Calculated properties

Compound & Symmetry & System & Theory & Remark & Surface formation energy [J/m²] \\
\hline
WPd3 & Pmmn & (100) surface, 9.0 Å film & r2SCAN+SOC & doubtful: it includes the strain energy of another functional's geometry & 2.02 \\
VPt₇(100) surface & I4/mmm & 7.8 Å thick film & PBEsol & - & 2.34 \\